{"compound": "antipolar Pbca polymorph of Hf0.5Zr0.5O2 co-substituted with lanthanum (6.25% of metal sites) and germanium (3.12% of metal sites) and compensated by oxygen vacancies (1.56% of oxygen sites)", "system": "stress-free, one quasi-random Zr15Hf14La2GeO63 cell", "method": "r2SCAN+rVV10", "effective coordination number of Ge": 5.2, "mean Ge bond length [Å]": 1.906, "effective coordination number of O": 3.3, "mean O bond length [Å]": 2.131}
{"compound": "polar orthorhombic (Pca21) Hf0.5Zr0.5O2 with Ge on 6.25% of the cation sites", "system": "(111) film at -2% biaxial strain, one quasi-random Hf15Zr15Ge2O64 cell", "method": "r2SCAN+rVV10", "effective coordination number of Ge": 5.4, "mean Ge bond length [Å]": 1.901, "effective coordination number of Hf": 6.5, "mean Hf bond length [Å]": 2.108, "effective coordination number of Zr": 6.6, "mean Zr bond length [Å]": 2.124}